Calculations on Na2YBiO4 in P2/m (at a pressure of 5 GPa) with HSE12 yield a mean atomic volume of 13.6 Å^3/atom.

With PET-MAD-S 1.6 (machine-learned potential), we obtain for spinel Sc2MgSe4 in Fd-3m a mean atomic volume of 24.9 Å^3/atom.

Calculations on BaInO6I in P312 with PET-MAD-S 1.6 (machine-learned potential) yield a frequency of the lowest Γ-point optical mode (negative values denote imaginary frequencies) of 95.09 cm^-1.

With SevenNet-0 (machine-learned potential), we obtain for H4ZnO2Br2 in C2/m (remark: without LO-TO splitting) a highest phonon wavenumber at q = 0 (without LO–TO splitting) of 3428 cm^-1.

With HSE06, we obtain for tungsten digermanide in I4/mmm (+0.75% strain applied along the [100] axis) a mean atomic volume of 15.0 Å^3/atom.

Calculations on Ti4AuCu in P4/mmm with PBEsol (remark: without LO-TO splitting) yield a highest phonon wavenumber at q = 0 (without LO–TO splitting) of 301 cm^-1.

Calculations on Sc3Os3Ge2Si in P-62m with r2SCAN yield an electrical resistivity at 300 K of 102.3 uOhm cm.

Calculations on RhCdIn in Imma with HSE06 yield a compression modulus of 103 GPa.

Calculations on B4AlSb3As2 in Imm2 with SCAN+rVV10 yield an average DOS within approximately ±0.2 eV of the Fermi level of 0.066 states/eV per atom.

Calculations on Sn3Si2 in R-3m with HSEsol+SOC yield a calculated band gap of 0.00 eV.

Calculations on Sc3Rh2Zn in P4/mmm with PBEsol yield an average DOS within approximately ±0.2 eV of the Fermi level of 0.478 states/eV per atom, a Voigt–Reuss–Hill shear modulus of 53.31 GPa, a Young's modulus (Voigt–Reuss–Hill average) of 139.2 GPa, a single-crystal elastic constant C11 of 187.2 GPa, a single-crystal elastic constant C12 of 95.27 GPa and a single-crystal elastic constant C13 of 88.05 GPa.

Calculations on InAl2GaTeSe3 in Cm with r²SCAN+D3(BJ) yield a ΔH_f of -0.65 eV/atom.

With HSE06, we obtain for Ni4InSb in C2/m a frequency of the lowest Γ-point optical mode (negative values denote imaginary frequencies) of -35.28 cm^-1.

Calculations on CrB-type vanadium monoboride ((100) plane strained biaxially by +2.4%) with AM05 yield an average DOS within approximately ±0.2 eV of the Fermi level of 0.330 states/eV per atom, a Fermi-surface average of v_F of 3.945 10⁵ m/s, a strain energy per atom of 19.75 meV/atom and an average in-plane stress (tensile positive) of 14.42 GPa.

With r2SCAN, we obtain for TiGaTa2C4 in P2/m a mean atomic volume of 10.8 Å^3/atom.

With PBEsol, we obtain for CaPbSe2 in P4/mmm (on the lattice of SrPbSe2) a calculated band gap of 0.72 eV.